Computed values

Within HSE06 on r2SCAN+rVV10 geometries, antipolar orthorhombic Pbca ZrO<sub>2</sub> with cation fractions of 6.25% barium and 6.25% molybdenum (0 GPa, Zr<sub>28</sub>Ba<sub>2</sub>Mo<sub>2</sub>O<sub>64</sub> quasirandom supercell, single configuration) (remark: not checked against measurements; the monoclinic phase is strongly distorted) is found to have an energy relative to the m-phase of 57.3 meV per formula unit.